We ran AMSET without the carriers' screening of phonons (r²SCAN's bands fitted to HSE06's, with spin-orbit coupling) on chalcopyrite CuGaTe2 (I-42d) and found that its mobility of holes at 300 K by AMSET is 295 cm²/(V s), its peak power factor with holes at 300 K by AMSET is 16.2 μW/(cm K²), its Seebeck coefficient with 10¹⁹ holes per cm³ at 300 K by AMSET is 245 μV/K, its peak figure of merit with holes at 300 K for an assumed lattice is 0.37, its mobility of holes at 300 K by AMSET along the second-best axis is 291 cm²/(V s) and its rate at which polar phonons scatter holes in the pure crystal at 300 K is 13.9 per ps. Experiment gives it a hole mobility of 50 cm²/(V s) (1e+18 carriers per cm³, 298 K, p-type).
We ran AMSET, without screening, in r²SCAN+U with spin-orbit coupling on ScCuBa$_{2}$O$_{4}$ (P4/mmm) (temperature: 300, carriers: holes, doping: 19) and found that its mobility of holes at 300 K by AMSET is 7 cm²/(V s), its Seebeck coefficient with 10¹⁹ holes per cm³ at 300 K by AMSET is 328 μV/K and its peak power factor with holes at 300 K by AMSET is 3.7 μW/(cm K²).